Q: What does mBJ give for CsCuGeSe3 (space group P4cc)?
A: The calculated excess of the least direct gap over the band gap in mBJ is 0.00 eV.